* Y2Au2Sn in P42/mnm, r2SCAN-relaxed structure: HSE06 + Boltzmann transport with a constant mean free path (remark: the same calculation in r2SCAN missed its lab check; so anisotropic that a polycrystal's value can lie far from the mean) apparent carrier conc. n_Hall at 295 K (from magnitude of avg. RH) 1.99 ×10²² cm⁻³, 295 K Hall mobility per nm of MFP 1.09 cm²/(V s)
* Lu3Ni2Ge3 in Cmcm, r2SCAN-relaxed structure, a < b < c: HSE06 + Boltzmann transport with a constant mean free path (remark: the same calculation in r2SCAN missed its lab check; so anisotropic that a polycrystal's value can lie far from the mean) apparent carrier conc. n_Hall at 295 K (from magnitude of avg. RH) 1.16 ×10²² cm⁻³, 295 K Hall mobility per nm of MFP 1.81 cm²/(V s)
* YIrSi3 in I4mm, r2SCAN structure: r2SCAN + Boltzmann transport with a constant mean free path (remark: this method missed its lab check; the bands' parts of the mean Hall coefficient nearly cancel, so unequal scattering could change even its sign) apparent carrier conc. n_Hall at 295 K (from magnitude of avg. RH) 5.21 ×10²² cm⁻³, 295 K Hall mobility per nm of MFP 0.596 cm²/(V s)
* CaNi2P2 in I4/mmm, r2SCAN-relaxed structure: PBEsol + Boltzmann transport with a constant mean free path (remark: the same calculation in r2SCAN missed its lab check) apparent carrier conc. n_Hall at 295 K (from magnitude of avg. RH) 24.4 ×10²² cm⁻³, 295 K Hall mobility per nm of MFP 0.209 cm²/(V s)
* enargite-type Cu3SbS4, r2SCAN-optimized geometry, lattice parameters a > b > c: PBEsol + Boltzmann transport with a constant mean free path (remark: the same calculation in r2SCAN missed its lab check; its Fermi surface is small, so slight doping could change this greatly; it has a gap, or nearly one, in some functional, so may be no metal) apparent carrier conc. n_Hall at 295 K (from magnitude of avg. RH) 0.166 ×10²² cm⁻³, 295 K Hall mobility per nm of MFP 1.53 cm²/(V s)
* ScPtIn in P-62m, r2SCAN-relaxed structure: LAK + Boltzmann transport with a constant mean free path (remark: the same calculation in r2SCAN missed its lab check; so anisotropic that a polycrystal's value can lie far from the mean) apparent carrier conc. n_Hall at 295 K (from magnitude of avg. RH) 1.47 ×10²² cm⁻³, 295 K Hall mobility per nm of MFP 2.84 cm²/(V s)
* Nb5Ga3 in I4/mcm, r2SCAN structure: HSE06 + Boltzmann transport with a constant mean free path (remark: the same calculation in r2SCAN missed its lab check; may not be converged; so anisotropic that a polycrystal's value can lie far from the mean) apparent carrier conc. n_Hall at 295 K (from magnitude of avg. RH) 3.42 ×10²² cm⁻³, 295 K Hall mobility per nm of MFP 0.805 cm²/(V s)
* LuAgPb in P-62m, r2SCAN-relaxed structure: r2SCAN + spin-orbit coupling + Boltzmann transport with a constant mean free path (remark: the same calculation in r2SCAN missed its lab check; so anisotropic that a polycrystal's value can lie far from the mean) apparent carrier conc. n_Hall at 295 K (from magnitude of avg. RH) 0.506 ×10²² cm⁻³, 295 K Hall mobility per nm of MFP 1.26 cm²/(V s)